Q: What does rev-vdW-DF2 give for Mo3VS2Te6 [Pmm2] (-1.5% equibiaxial strain in (010))?
A: The mean in-plane stress, positive in tension is -2.210 GPa.

Task: estimate the GGA-PBEsol result for ordered Mg0.25Cd0.25Zn0.5O [P3m1] ((0001) biaxial strain, ε∥ = -2.25%, ε⊥ = 0).
Answer: mean in-plane stress, positive in tension -6.580 GPa

Task: estimate the WC result for ordered Ga0.5Al0.5N [P4/mmm] (-0.8% equibiaxial strain in (001)) (remark: doubtful).
Answer: mean in-plane stress, positive in tension -3.434 GPa

Q: What does LAK give for Cs2AgSbI6 [P4/mmm] (+3.6% equibiaxial strain in (100))?
A: The mean in-plane stress, positive in tension is 0.917 GPa.

Task: estimate the GGA-PBEsol result for the tin hafnium oxide SnHf3O8 [P3m1] (-3% equibiaxial strain in (10-10)).
Answer: mean in-plane stress, positive in tension -1.959 GPa

Q: What does GGA-PBEsol give for Ba2SrTi3O9 [Cmm2] (-3.6% biaxial strain in the (010) plane, other dimensions held)?
A: The mean in-plane stress, positive in tension is -16.70 GPa.

Q: What does GGA-PBEsol give for ordered W0.75Mo0.25O3 [P4mm] (+1% equibiaxial strain in (001))?
A: The mean in-plane stress, positive in tension is 4.552 GPa.

Q: What does GGA-PBEsol give for the indium antimonide In3Sb [Pmm2] ((100) biaxial strain, ε∥ = -3.6%, ε⊥ = 0)?
A: The mean in-plane stress, positive in tension is -4.584 GPa.

Task: estimate the GGA-PBEsol result for ZnSiO3 [Ibam] ((001) biaxial strain, ε∥ = +3%, ε⊥ = 0).
Answer: mean in-plane stress, positive in tension 6.586 GPa

Task: estimate the r²SCAN result for ordered Hf1.5Ti1.5N2O3 [Cm] ((001) biaxial strain, ε∥ = +2.4%, ε⊥ = 0).
Answer: mean in-plane stress, positive in tension 10.61 GPa

Q: What does GGA-PBE give for Ti4MoN5 [R-3m] (-2% biaxial strain in the (0001) plane)?
A: The mean in-plane stress, positive in tension is -10.66 GPa.

Task: estimate the GGA-PBEsol result for Ge2BiSbTeSe4 [Cm] (-2.4% equibiaxial strain in (100)).
Answer: mean in-plane stress, positive in tension -3.139 GPa

Q: What does GGA-PBEsol give for the lutetium indium gallium oxide LuInGa2O6 [P-3m1] ((0001) biaxial strain, ε∥ = -3%, ε⊥ = 0)?
A: The mean in-plane stress, positive in tension is -14.86 GPa.

Task: estimate the r²SCAN result for GeSi5N8 [Pm] (-2% biaxial strain in the (001) plane).
Answer: mean in-plane stress, positive in tension -9.773 GPa

Q: What does GGA-PBE give for ordered Hf0.25Zr0.25Ti0.5O2 [I-4] (+2.4% equibiaxial strain in (001))?
A: The mean in-plane stress, positive in tension is 9.695 GPa.

Q: What does GGA-PBE give for Hf3ZrO8 [I-42m] (+3% biaxial strain in the (100) plane, other dimensions held)?
A: The mean in-plane stress, positive in tension is 8.659 GPa.

Task: estimate the GGA-PBE result for the calcium manganese selenide CaMnSe3 [I4/m] (+0.75% equibiaxial strain in (110)) (remark: not the ground state).
Answer: mean in-plane stress, positive in tension 0.850 GPa

Q: What does r²SCAN give for the niobium nitride Nb5N6 [P63/mcm] (-2% equibiaxial strain in (11-20))?
A: The mean in-plane stress, positive in tension is -12.40 GPa.

Q: What does AM05 give for cubic CsPbBr3 [Pm-3m] ((111) biaxial strain, ε∥ = +2%, ε⊥ = 0)?
A: The mean in-plane stress, positive in tension is 0.747 GPa.

Task: estimate the r²SCAN result for beta-tridymite SiO2 [P63/mmc] (+0.8% equibiaxial strain in (10-10)).
Answer: mean in-plane stress, positive in tension 1.966 GPa

Q: What does GGA-PBEsol give for Zn3TlPAs2 [P-6m2] (-1% biaxial strain in the (0001) plane) (remark: doubtful)?
A: The mean in-plane stress, positive in tension is -1.448 GPa.

Task: estimate the GGA-PBEsol result for corundum-type In2O3 (-2% equibiaxial strain in (0001)).
Answer: mean in-plane stress, positive in tension -6.418 GPa

Q: What does LDA give for ordered K0.5Rb0.5Au [Fm-3m] (-2.4% equibiaxial strain in (001))?
A: The mean in-plane stress, positive in tension is -0.499 GPa.

Task: estimate the GGA-PBEsol result for Sn2Sb2Se5 [Cm] (+1.6% equibiaxial strain in (001)).
Answer: mean in-plane stress, positive in tension 1.464 GPa